Computed values

Q: What does r²SCAN give for Mg_In near the a-HfO2/a-In2O3 interface (depth in a-In2O3 = 3.0 Å, relative to interface 1) (remark: one site in one model; the glass itself may hold the carrier; includes a wider rearrangement of the stack; the same calculation in HSE06 missed its lab check)?
A: The (+1/-1) charge transition level above the a-In2O3 VBM is 0.64 eV.